Relaxed structures from a DFT study of the Sb vacancy at the Al core of the 30° Shockley partial in AlSb (F-43m)

They can include metastable forms and reference structures, such as a clean host or a free molecule. Learned potentials proposed many of the starting structures, and made any amorphous part.

The defect in the perfect supercell (Al288Sb287, charge -1), relaxed in r2SCAN:
575
Lattice="22.7057 -21.4071 0 22.7057 21.4071 0 0 0 17.4789" pbc="T T T"
Sb 22.721 -8.023 0.001
Al 17.666 -7.129 -0.002
Sb 25.244 -4.462 0.005
Al 20.191 -3.564 0
Sb 27.761 -0.903 0.004
Al 22.712 0 -0.001
Sb 30.278 2.661 -0.001
Al 32.572 -6.978 0.407
Al 36.6 -7.121 2.098
Al 13.857 3.628 2.147
Sb 13.829 6.319 2.108
Al 16.363 7.179 2.141
Sb 16.332 9.858 2.099
Al 11.345 10.68 2.1
Al 18.869 10.722 2.14
Sb 18.835 13.397 2.106
Al 21.382 14.269 2.145
Al 21.441 -17.836 2.178
Sb 21.441 -15.16 2.18
Sb 29.005 -15.164 2.178
Al 16.396 -14.265 2.18
Al 23.965 -14.27 2.18
Sb 16.398 -11.589 2.181
Sb 23.964 -11.593 2.184
Sb 31.524 -11.599 2.187
Al 11.349 -10.7 2.179
Al 18.922 -10.697 2.182
Al 26.49 -10.71 2.186
Sb 11.353 -8.024 2.179
Sb 18.931 -8.021 2.184
Sb 26.496 -8.033 2.197
Al 13.878 -7.13 2.181
Al 21.46 -7.133 2.188
Al 29.02 -7.143 2.223
Sb 6.305 -4.458 2.176
Sb 13.879 -4.454 2.18
Sb 21.455 -4.456 2.186
Sb 29.025 -4.467 2.196
Sb 36.581 -4.448 2.187
Al 8.828 -3.563 2.178
Al 16.403 -3.56 2.182
Al 23.983 -3.571 2.191
Al 31.546 -3.571 2.223
Al 39.104 -3.561 2.172
Sb 1.255 -0.894 2.176
Sb 8.83 -0.887 2.177
Sb 16.4 -0.883 2.176
Sb 23.975 -0.894 2.186
Sb 31.544 -0.895 2.196
Sb 39.101 -0.885 2.177
Al 3.778 -0.001 2.177
Al 11.353 0.011 2.176
Al 18.924 0.008 2.179
Al 26.501 -0.01 2.19
Al 34.066 0.003 2.185
Al 41.624 0.003 2.176
Sb 3.78 2.675 2.178
Sb 11.35 2.687 2.173
Sb 18.918 2.684 2.17
Sb 26.493 2.668 2.183
Sb 34.057 2.68 2.183
Sb 41.624 2.68 2.178
Al 6.303 3.569 2.176
Al 21.443 3.571 2.176
Al 29.018 3.555 2.185
Al 36.58 3.572 2.18
Sb 21.437 6.247 2.167
Sb 29.012 6.234 2.18
Sb 36.579 6.249 2.18
Al 8.823 7.134 2.173
Al 23.961 7.133 2.174
Al 31.532 7.135 2.18
Sb 23.957 9.81 2.168
Sb 31.531 9.812 2.178
Al 26.481 10.699 2.174
Sb 26.484 13.376 2.172
Al 29.006 14.272 2.176
Sb 21.433 16.946 2.172
Al 23.957 17.835 2.174
Sb 34.082 -8.044 2.27
Sb 15.123 2.706 4.332
Al 17.649 3.59 4.346
Sb 17.636 6.268 4.326
Al 20.164 7.148 4.342
Al 12.606 7.155 4.337
Sb 12.596 9.831 4.318
Sb 20.152 9.825 4.324
Al 15.122 10.714 4.324
Al 22.68 10.706 4.343
Sb 15.113 13.39 4.316
Sb 22.673 13.383 4.33
Al 17.64 14.272 4.335
Al 25.204 14.268 4.347
Al 22.701 -21.407 4.362
Sb 22.702 -18.73 4.363
Al 25.225 -17.838 4.363
Sb 17.657 -15.158 4.365
Sb 25.225 -15.162 4.366
Al 20.181 -14.266 4.366
Al 27.75 -14.272 4.367
Sb 12.611 -11.591 4.364
Sb 20.183 -11.589 4.368
Sb 27.749 -11.597 4.372
Al 15.135 -10.698 4.365
Al 22.709 -10.701 4.372
Al 30.275 -10.713 4.38
Sb 15.143 -8.021 4.366
Sb 22.721 -8.024 4.377
Sb 30.279 -8.035 4.41
Al 10.088 -7.132 4.362
Al 17.67 -7.129 4.37
Al 25.25 -7.138 4.394
Sb 10.092 -4.456 4.362
Sb 17.668 -4.452 4.367
Sb 25.244 -4.462 4.381
Sb 32.807 -4.461 4.411
Sb 40.359 -4.457 4.359
Al 5.04 -3.568 4.361
Al 12.615 -3.56 4.363
Al 20.195 -3.564 4.372
Al 27.772 -3.581 4.394
Al 35.329 -3.564 4.38
Sb 5.042 -0.892 4.362
Sb 12.614 -0.884 4.36
Sb 20.188 -0.887 4.365
Sb 27.761 -0.903 4.38
Sb 35.321 -0.888 4.372
Sb 42.884 -0.89 4.362
Al 7.565 0.003 4.362
Al 15.132 0.025 4.351
Al 22.715 -0.002 4.372
Al 30.286 -0.018 4.393
Al 37.843 0.003 4.366
Sb 7.565 2.678 4.362
Sb 22.706 2.675 4.363
Sb 30.278 2.662 4.375
Sb 37.84 2.68 4.365
Al 10.088 3.575 4.36
Al 25.232 3.56 4.37
Al 32.798 3.566 4.371
Al 40.363 3.572 4.364
Sb 10.086 6.248 4.359
Sb 25.225 6.238 4.361
Sb 32.794 6.244 4.366
Al 27.75 7.125 4.366
Al 35.316 7.139 4.365
Sb 27.745 9.804 4.36
Al 30.267 10.704 4.361
Sb 30.27 13.38 4.36
Sb 25.222 16.945 4.359
Al 20.175 17.839 4.359
Al 32.796 -7.134 4.476
Al 21.441 -17.836 6.549
Al 16.395 -14.266 6.549
Sb 16.397 -11.589 6.55
Al 11.347 -10.7 6.548
Sb 11.352 -8.023 6.547
Al 13.876 -7.129 6.549
Al 36.579 -7.135 6.527
Sb 6.303 -4.46 6.545
Sb 13.878 -4.453 6.548
Al 8.827 -3.566 6.546
Al 16.4 -3.554 6.546
Al 39.103 -3.568 6.548
Sb 1.259 -0.891 6.546
Sb 8.828 -0.89 6.546
Sb 16.395 -0.875 6.538
Al 3.781 0.001 6.547
Al 11.351 0.006 6.546
Al 18.921 0.013 6.545
Al 41.623 0.002 6.548
Sb 3.782 2.677 6.548
Sb 11.35 2.68 6.544
Sb 18.912 2.69 6.534
Sb 41.624 2.679 6.549
Al 6.305 3.571 6.548
Al 13.872 3.577 6.532
Al 21.438 3.575 6.542
Sb 13.869 6.249 6.52
Sb 36.578 6.247 6.549
Sb 21.429 6.252 6.531
Al 8.83 7.138 6.549
Al 16.39 7.145 6.525
Al 23.956 7.137 6.54
Al 31.53 7.136 6.549
Sb 16.387 9.819 6.512
Sb 23.949 9.814 6.531
Sb 31.53 9.813 6.547
Al 11.351 10.706 6.528
Al 18.91 10.708 6.524
Al 26.476 10.701 6.54
Sb 18.915 13.384 6.518
Sb 26.475 13.378 6.534
Al 21.435 14.271 6.529
Al 29 14.271 6.541
Sb 21.439 16.949 6.543
Al 23.961 17.839 6.544
Sb 21.442 -15.159 6.55
Sb 29.011 -15.162 6.551
Al 23.966 -14.268 6.552
Sb 23.971 -11.592 6.556
Sb 31.534 -11.596 6.563
Al 18.921 -10.696 6.552
Al 26.499 -10.705 6.565
Sb 18.937 -8.019 6.557
Sb 26.514 -8.029 6.582
Al 21.468 -7.132 6.568
Al 29.045 -7.147 6.621
Sb 21.46 -4.455 6.56
Sb 29.031 -4.472 6.585
Sb 36.581 -4.458 6.562
Al 23.991 -3.574 6.574
Al 31.557 -3.592 6.621
Sb 23.978 -0.896 6.56
Sb 31.547 -0.912 6.581
Sb 39.102 -0.89 6.551
Al 26.506 -0.016 6.573
Al 34.065 -0.006 6.565
Sb 26.494 2.663 6.557
Sb 34.058 2.673 6.555
Al 29.02 3.546 6.567
Al 36.579 3.57 6.551
Sb 29.012 6.228 6.553
Sb 34.058 -8.027 6.671
Al 22.703 -21.405 8.732
Sb 22.703 -18.729 8.733
Al 25.226 -17.836 8.734
Sb 17.657 -15.158 8.734
Sb 25.228 -15.161 8.735
Al 20.18 -14.265 8.734
Al 27.752 -14.267 8.739
Sb 12.61 -11.591 8.733
Sb 20.181 -11.588 8.735
Sb 27.761 -11.593 8.747
Al 15.134 -10.697 8.734
Al 22.706 -10.697 8.739
Sb 15.14 -8.02 8.734
Al 10.085 -7.133 8.731
Al 17.665 -7.126 8.736
Sb 10.09 -4.457 8.732
Sb 40.363 -4.457 8.733
Sb 17.663 -4.448 8.733
Al 5.042 -3.567 8.73
Al 12.614 -3.563 8.732
Al 20.19 -3.56 8.739
Sb 5.043 -0.892 8.732
Sb 12.614 -0.888 8.73
Sb 20.183 -0.883 8.732
Sb 35.322 -0.901 8.746
Sb 42.887 -0.89 8.732
Al 7.566 0.002 8.732
Al 15.136 0.01 8.728
Al 22.71 0.002 8.74
Al 37.839 -0.001 8.738
Sb 7.566 2.677 8.732
Sb 15.132 2.684 8.721
Sb 22.701 2.68 8.729
Sb 37.84 2.678 8.735
Al 10.089 3.574 8.731
Al 17.654 3.579 8.724
Al 25.227 3.565 8.736
Al 32.793 3.568 8.738
Al 40.362 3.571 8.734
Sb 10.088 6.246 8.734
Sb 25.22 6.243 8.727
Sb 32.792 6.245 8.733
Sb 17.649 6.254 8.716
Al 12.614 7.132 8.713
Al 20.172 7.142 8.721
Al 27.745 7.131 8.732
Al 35.315 7.139 8.733
Sb 12.619 9.799 8.694
Sb 20.169 9.818 8.715
Sb 27.741 9.809 8.726
Al 15.134 10.706 8.704
Al 22.693 10.704 8.721
Al 30.264 10.704 8.73
Sb 15.153 13.38 8.692
Sb 22.698 13.381 8.718
Sb 30.265 13.381 8.728
Al 17.665 14.273 8.71
Al 25.22 14.269 8.724
Sb 25.226 16.946 8.729
Al 20.177 17.84 8.73
Al 30.294 -10.709 8.769
Sb 22.74 -8.021 8.754
Sb 30.303 -8.036 8.816
Al 25.281 -7.142 8.787
Sb 25.259 -4.465 8.761
Sb 32.816 -4.484 8.816
Al 27.796 -3.597 8.794
Al 35.333 -3.584 8.769
Sb 27.769 -0.916 8.76
Al 30.3 -0.047 8.788
Sb 30.282 2.642 8.753
Al 32.832 -7.16 8.938
Al 21.44 -17.836 10.918
Sb 21.441 -15.159 10.918
Sb 29.014 -15.162 10.919
Al 16.395 -14.266 10.918
Al 23.965 -14.266 10.919
Sb 16.396 -11.589 10.918
Sb 23.963 -11.59 10.919
Al 11.347 -10.7 10.917
Al 18.92 -10.696 10.92
Al 26.486 -10.696 10.926
Sb 11.35 -8.023 10.916
Sb 18.928 -8.019 10.921
Al 36.616 -7.168 10.896
Al 13.875 -7.13 10.919
Al 21.456 -7.132 10.927
Sb 6.304 -4.46 10.916
Sb 13.877 -4.454 10.918
Sb 21.453 -4.454 10.925
Al 8.827 -3.566 10.917
Al 16.4 -3.558 10.92
Al 23.982 -3.57 10.935
Al 39.088 -3.573 10.92
Sb 1.26 -0.891 10.916
Sb 8.828 -0.891 10.917
Sb 16.397 -0.881 10.917
Sb 23.972 -0.892 10.925
Sb 39.104 -0.893 10.918
Al 3.781 0.001 10.917
Al 11.351 0.004 10.916
Al 18.921 0.009 10.918
Al 26.5 -0.009 10.934
Al 34.052 0.001 10.925
Al 41.623 0.001 10.917
Sb 3.782 2.677 10.918
Sb 11.351 2.678 10.914
Sb 18.915 2.685 10.912
Sb 26.491 2.67 10.922
Sb 34.054 2.679 10.918
Sb 41.624 2.679 10.918
Al 6.305 3.572 10.918
Al 13.872 3.578 10.909
Al 21.44 3.573 10.915
Al 29.016 3.559 10.925
Al 36.577 3.571 10.918
Sb 21.435 6.249 10.909
Sb 29.009 6.238 10.917
Sb 36.578 6.248 10.918
Sb 13.867 6.25 10.906
Al 16.386 7.15 10.903
Al 23.959 7.136 10.913
Al 31.53 7.137 10.918
Al 8.829 7.154 10.921
Sb 16.381 9.824 10.902
Sb 23.955 9.813 10.91
Sb 31.529 9.814 10.915
Al 11.393 10.684 10.898
Al 18.904 10.71 10.902
Al 26.48 10.701 10.913
Sb 18.916 13.385 10.902
Sb 26.48 13.378 10.913
Al 21.436 14.271 10.906
Al 29.004 14.271 10.915
Sb 21.443 16.948 10.912
Al 23.963 17.839 10.914
Sb 31.548 -11.586 10.953
Sb 26.575 -8.024 10.969
Sb 29.073 -4.502 10.973
Sb 36.578 -4.475 10.952
Sb 31.563 -0.976 10.97
Sb 34.125 -8.072 11.146
Al 29.154 -7.188 11.094
Al 31.633 -3.688 11.095
Al 22.701 -21.406 13.101
Sb 22.702 -18.73 13.102
Al 25.223 -17.838 13.101
Sb 17.658 -15.156 13.102
Sb 25.223 -15.164 13.102
Al 20.181 -14.265 13.103
Al 27.746 -14.269 13.1
Sb 12.611 -11.591 13.102
Sb 20.181 -11.588 13.105
Sb 27.738 -11.599 13.096
Al 15.134 -10.697 13.104
Al 22.706 -10.699 13.106
Al 30.24 -10.652 13.124
Sb 15.139 -8.021 13.104
Sb 22.719 -8.023 13.111
Al 10.088 -7.133 13.102
Al 17.664 -7.128 13.106
Al 25.251 -7.144 13.117
Sb 10.091 -4.457 13.102
Sb 17.663 -4.452 13.105
Sb 25.246 -4.464 13.117
Sb 40.367 -4.455 13.098
Al 5.04 -3.569 13.101
Al 12.614 -3.562 13.103
Al 20.189 -3.563 13.108
Al 27.779 -3.585 13.122
Al 35.265 -3.553 13.125
Sb 5.042 -0.893 13.102
Sb 12.614 -0.886 13.102
Sb 20.184 -0.886 13.104
Sb 27.764 -0.904 13.116
Sb 35.32 -0.878 13.096
Sb 42.887 -0.889 13.101
Al 7.565 0.001 13.102
Al 15.135 0.014 13.103
Al 22.71 0.001 13.108
Al 30.292 -0.017 13.116
Al 37.839 0.005 13.1
Sb 7.565 2.675 13.102
Sb 15.129 2.691 13.101
Sb 22.704 2.678 13.102
Sb 30.278 2.664 13.109
Sb 37.842 2.683 13.101
Al 10.088 3.573 13.098
Al 17.653 3.582 13.098
Al 25.229 3.565 13.105
Al 32.795 3.569 13.105
Al 40.363 3.575 13.102
Sb 10.087 6.242 13.099
Sb 25.223 6.242 13.099
Sb 32.793 6.246 13.103
Sb 17.646 6.257 13.092
Al 20.17 7.143 13.094
Al 27.748 7.131 13.102
Al 35.316 7.14 13.102
Al 12.606 7.152 13.095
Sb 12.589 9.813 13.107
Sb 20.165 9.819 13.091
Sb 27.745 9.809 13.099
Al 15.1 10.731 13.078
Al 22.689 10.704 13.095
Al 30.267 10.704 13.101
Sb 15.136 13.403 13.103
Sb 22.69 13.381 13.098
Sb 30.269 13.381 13.101
Al 17.649 14.274 13.091
Al 25.215 14.269 13.099
Sb 25.224 16.945 13.1
Al 20.177 17.841 13.097
Sb 30.612 -8.016 13.216
Sb 32.904 -4.783 13.222
Al 33.714 -7.771 13.908
Al 33.824 -10.3 15.011
Al 36.133 -7.049 15.004
Al 29.066 -7.163 15.2
Al 31.58 -3.609 15.204
Al 21.444 -17.832 15.287
Sb 21.443 -15.156 15.288
Sb 28.996 -15.175 15.283
Al 16.396 -14.265 15.288
Al 23.966 -14.267 15.287
Sb 16.397 -11.589 15.289
Sb 23.965 -11.591 15.292
Sb 31.497 -11.63 15.262
Al 11.349 -10.7 15.287
Al 18.921 -10.697 15.29
Al 26.491 -10.703 15.281
Sb 11.352 -8.024 15.287
Sb 18.928 -8.021 15.292
Sb 26.522 -8.028 15.297
Al 13.877 -7.13 15.289
Al 21.456 -7.133 15.295
Sb 6.304 -4.459 15.286
Sb 13.878 -4.454 15.289
Sb 21.453 -4.456 15.294
Sb 29.043 -4.48 15.302
Sb 36.606 -4.411 15.263
Al 8.827 -3.564 15.288
Al 16.401 -3.559 15.29
Al 23.981 -3.571 15.296
Al 39.112 -3.546 15.28
Sb 1.255 -0.895 15.286
Sb 8.828 -0.889 15.287
Sb 16.398 -0.882 15.288
Sb 23.973 -0.893 15.294
Sb 31.55 -0.921 15.296
Sb 39.11 -0.871 15.283
Al 3.777 -0.004 15.287
Al 11.351 0.008 15.287
Al 18.922 0.009 15.289
Al 26.5 -0.008 15.295
Al 34.06 0.001 15.281
Al 41.628 0.013 15.285
Sb 3.774 2.67 15.287
Sb 11.349 2.682 15.284
Sb 18.917 2.685 15.283
Sb 26.492 2.67 15.291
Sb 34.057 2.679 15.29
Sb 41.628 2.688 15.287
Al 6.295 3.563 15.286
Al 13.867 3.591 15.287
Al 21.442 3.572 15.286
Al 29.017 3.558 15.292
Al 36.579 3.572 15.286
Sb 21.436 6.248 15.279
Sb 29.011 6.237 15.288
Sb 36.578 6.249 15.288
Sb 13.859 6.267 15.282
Al 8.812 7.124 15.281
Al 23.96 7.135 15.284
Al 31.532 7.136 15.288
Al 16.379 7.164 15.273
Sb 16.362 9.837 15.268
Sb 23.956 9.812 15.28
Sb 31.531 9.813 15.286
Al 18.888 10.711 15.272
Al 26.48 10.701 15.284
Sb 18.895 13.386 15.28
Sb 26.481 13.378 15.284
Al 21.42 14.271 15.285
Al 29.005 14.272 15.286
Sb 21.437 16.947 15.283
Al 23.958 17.836 15.285
Sb 12.466 9.994 17.249
Sb 14.916 13.458 17.248
Al 12.559 7.285 17.397
Al 15.024 10.783 17.399
Al 17.502 14.273 17.395
Sb 22.7 -18.732 17.472
Al 25.223 -17.84 17.472
Sb 17.658 -15.156 17.473
Sb 25.222 -15.164 17.473
Al 20.181 -14.265 17.473
Al 27.745 -14.275 17.469
Sb 12.612 -11.591 17.473
Sb 20.182 -11.589 17.476
Sb 27.739 -11.598 17.475
Al 30.279 -10.759 17.459
Al 15.135 -10.698 17.474
Al 22.707 -10.7 17.476
Sb 30.224 -8.068 17.463
Sb 15.141 -8.022 17.475
Al 10.089 -7.132 17.473
Al 25.253 -7.138 17.476
Sb 10.091 -4.456 17.472
Sb 17.665 -4.453 17.475
Sb 40.352 -4.458 17.462
Sb 32.82 -4.401 17.464
Al 5.041 -3.567 17.471
Al 12.615 -3.562 17.474
Al 27.773 -3.581 17.473
Al 35.376 -3.554 17.459
Sb 5.043 -0.891 17.471
Sb 12.614 -0.886 17.471
Sb 20.186 -0.887 17.474
Sb 35.319 -0.879 17.474
Sb 42.881 -0.894 17.469
Al 7.566 0.006 17.472
Al 15.135 0.014 17.472
Al 30.287 -0.02 17.475
Al 37.844 0.007 17.469
Al 45.403 -0.002 17.471
Sb 7.567 2.682 17.47
Sb 15.131 2.691 17.466
Sb 22.706 2.676 17.471
Sb 37.841 2.684 17.473
Al 10.091 3.583 17.469
Al 17.654 3.584 17.465
Al 25.231 3.563 17.475
Al 32.796 3.568 17.475
Al 40.364 3.574 17.472
Sb 25.225 6.241 17.469
Sb 32.794 6.245 17.474
Sb 10.084 6.257 17.463
Sb 17.645 6.26 17.455
Al 20.17 7.144 17.462
Al 27.749 7.13 17.473
Al 35.317 7.139 17.473
Sb 20.162 9.819 17.454
Sb 27.746 9.808 17.469
Al 22.687 10.703 17.463
Al 30.268 10.704 17.471
Sb 22.691 13.38 17.464
Sb 30.271 13.381 17.471
Al 25.216 14.269 17.469
Sb 25.224 16.946 17.47
Al 20.169 17.834 17.467
